DFT results

* HgZnTe2 (#122): HSE V/N 32.0 Å^3/atom